At the hybrid DFT (HSE06) level, a neutral vacancy on the F sublattice (site 3 of 3) in CrF5 (chromium fluoride) (space group C2/c, no. 15) (36-atom cell) (remark: doubtful) shows a computed widest gap near the Fermi level of 1.823 eV.
At the HSEsol level, the (001) surface plane of Ca2MgO3 (calcium magnesium oxide) (space group Immm, no. 71) (9.8 Å film) shows a computed smallest direct gap of 3.219 eV.
According to DFT (r2SCAN), Cu2Ni3Pd2 intermetallic (space group Cm, no. 8) has a density of 10.05 g/cm³, a mean distance to the nearest neighbour of 2.499 Å, a lattice constant a of 8.143 Å, a lattice constant b of 3.692 Å, a lattice constant c of 5.737 Å and a β of the conventional cell of 98.45 °.
According to hybrid DFT (HSE06), Ra2AuO3 (radium gold oxide) (space group Immm, no. 71) has a computed band gap of 0.00 eV.
At the hybrid DFT (HSE06) level, a neutral Ru vacancy in LaRuGe (space group P4/nmm) (24-atom cell, from the pure elements) (remark: doubtful: it includes the strain energy of another functional's geometry) shows a formation energy of 1.84 eV.
At the DFT-PBEsol level, TiCr2O6 (titanium chromium oxide) (space group P-31m, no. 162) shows a density of states within about 0.4 eV of the Fermi level of 0.431 states/eV per atom, a spin polarisation near the Fermi level of 98.93 % and a largest spin moment on one atom of 1.908 μB.
At the PBEsol+D3 level, Te at the Cd position in zinc-blende CdS (space group F-43m, no. 216) (1 in 16) (remark: doubtful) shows a computed widest gap near the Fermi level of 0.692 eV. In the lab, undoped CdS (sphalerite, F-43m) shows a band gap of 2.4 eV.
At the PBEsol+DMFT level, TiMn2Ge (space group Fm-3m) shows a largest lasting moment of a d shell in the paramagnet of 1.361 μB and a largest instantaneous moment of a d shell of 2.387 μB.
At the DFT (r2SCAN) level, In at the Al position in Zr3AlC2 MAX phase (1 in 6) shows a lattice constant a of 3.340 Å, a lattice constant c of 20.01 Å, a mean distance from the doped site to its 12 nearest neighbours of 3.228 Å and a change in volume per atom of 0.698 %.
At the DFT-PBEsol level, CaZrNbVO8 (space group I-4m2) shows an elastic constant C44 of 33.98 GPa, a highest zone-centre vibration of the computed cell of 921.6 cm⁻¹, an energy of mixing from CaZrV2O8 and CaZrNb2O8 in the I-4m2 structure of -10.34 meV/atom, a Poisson's ratio (Hill average) of 0.354, a longitudinal speed of sound in a polycrystal of 6.958 km/s and a transverse speed of sound in a polycrystal of 3.310 km/s.
According to hybrid DFT (HSE06), BaPb3Mg2F12 (barium lead magnesium fluoride) (space group Amm2, no. 38) has a computed band gap of 6.46 eV.
According to DFT (r2SCAN), a neutral Al vacancy in Sc3Al3WO12 (space group R3) (38-atom cell, from the pure elements) has a formation energy of 10.28 eV.
At the hybrid DFT (HSE06) level, a neutral S vacancy (site 2 of 4) in a sheet of ScPS4 (36-atom cell) shows a height between the outermost atoms of 5.021 Å, a mean outward shift of the defect site's first shell of neighbours of -0.238 Å and a largest shift of a host atom of 0.626 Å.
According to r2SCAN+D4, the (010) surface plane of CdZn2O3 (cadmium zinc oxide) (space group Cc, no. 9) (10.1 Å film) has a surface energy of 1.20 J/m².
According to r2SCAN+D3(BJ), H at the O position in alpha-Li2O (1 in 16) has a net spin moment of the cell of 1 μB and a largest spin moment on one atom of 0.028 μB.
According to GW (G₀W₀@r2SCAN), a neutral Mg-on-Cd antisite (site 2 of 5) in MgCd5HgTe7 (space group P1) (28-atom cell) has a computed widest gap near the Fermi level of 1.612 eV and a computed gap between filled and empty levels of 1.612 eV.